Computed values

## free-standing (112) slab of tetragonal (P42/nmc) HfO₂ with 8 cation layers, each surface loses 1 O per 36 Å² cell and gains 2 Cl per O lost, hkl referred to a 3.6 × 3.6 × 5.2 Å cell
r²SCAN on r²SCAN+rVV10 geometries results
remark: not checked against measurements; it may have no barrier to the lower form; only metastable
surface formation energy (mean of both faces, relative to the crystal and free HCl and H2O at 0 K): 0.58 J/m2
formation energy relative to bulk monoclinic P21/c and gas-phase HCl and H₂O at 0 K: 311.0 meV per cation
reaction energy ΔEr of the pristine film with HCl, releasing H₂O, per O replaced by 2 Cl (negative if favourable): -2.855 eV
magnitude of the vacuum potential step across the slab: 0.00 eV

## polar o-phase (Pca21) ZrO₂ (001) film with 8 layers of metal ions and vacuum on both sides, polar axis along c, 1×2 supercell, 1 O²⁻ transferred from the negative to the positive surface per 53 Å²
one-shot HSE06 on r²SCAN+rVV10 orbitals and geometries results
remark: not checked against measurements
surface formation energy (mean of both faces): 1.76 J/m2
energy measured from that of the bulk P21/c monoclinic structure: 428.5 meV per cation
polymorph energy of the bulk from which the slab was cut, measured from the monoclinic (P21/c) bulk: 62.4 meV per cation

## freestanding (210)-oriented film of rocksalt MgO (Fm-3m, 26 cation layers thick), pristine surface
one-shot HSE06 on r²SCAN+rVV10 orbitals and geometries results
remark: not checked against measurements
surface formation energy (mean of both faces): 1.74 J/m2
energy relative to the bulk rock salt (Fm-3m) phase: 163.3 meV per cation

## free-standing (101) slab of tetragonal (P42/nmc) Hf₀.₅Zr₀.₅O₂ with 5 cation layers, indices based on a 3.6 × 3.6 × 5.2 Å unit cell, layered Hf/Zr ordering, 1 adsorbed H₂O per face, 45 Å² surface cell
one-shot HSE06 on r²SCAN+rVV10 orbitals and geometries results
remark: the same calculation in r2SCAN+rVV10 missed its lab check
surface formation energy (mean of both faces, relative to the crystal and free H2O at 0 K): 0.61 J/m2
ΔE_ads per H₂O vs. the bare slab (exothermic if negative): -1.614 eV